| formula | functional | remark | activation barrier from the adsorbed reactant [eV] |
|---|---|---|---|
| the reaction SiHF* → SiF* + H* on Ir(211) | r²SCAN+rVV10//rev-vdW-DF2 | the same calculation in rev-vdW-DF2 missed its lab check; the saddle is mainly another motion than the bond's breaking | 0.01 |